DFT results

## 3R-ScCuO2, (11-20) biaxial strain, ε = +1.5%
GGA-PBEsol results
remark: doubtful
hole effective mass mh* harmonically averaged over directions: 0.925 m_0

## Nb3PbC (Cmcm)
MS1 results
electronic density of states near the Fermi level (within about 0.2 eV): 0.560 states/eV per atom

## LaHfNbO6 (P312)
MACE-MPA-0 (machine-learned potential) results
Voigt–Reuss–Hill shear modulus: 52.96 GPa
E_VRH: 139.9 GPa
C11: 248.2 GPa
C12: 122.1 GPa
C13: 85.46 GPa
C33: 146.7 GPa

## CoAl2SO8 (Cmmm)
HSEsol results
magnetic moment: 0.1 μB/atom

## ScSbTe (P4/nmm)
GGA-PBEsol results
volume: 25 Å3/atom

## InGaPSb (Pmmm)
HSE results
remark: doubtful: it includes the strain energy of another functional's geometry
enthalpy of formation: 0.3 eV atom⁻¹

## PbSiGe2 (Amm2), +1.6% uniaxial strain along [100]
GGA-PBEsol results
calculated bandgap energy: 0.0 eV

## GaAlN2 (Cm), (100) biaxial strain, ε = +0.75%
GLLB-SC results
effective mass of electrons: 0.26 m_0

## Zr5GaGe2 (I4/mcm)
PET-OMat-S (machine-learned potential) results
volume: 20 Å3/atom

## PtTeSe (P-3m1)
HSE results
remark: doubtful: it includes the strain energy of another functional's geometry
enthalpy of formation: -0.5 eV atom⁻¹

## ZnTlN3O6 (R3)
SCAN results
remark: doubtful
effective mass of electrons: 3.68 m_0

## CaMgZn2Se4 (Imm2)
GLLB-SC results
effective mass of electrons: 0.21 m_0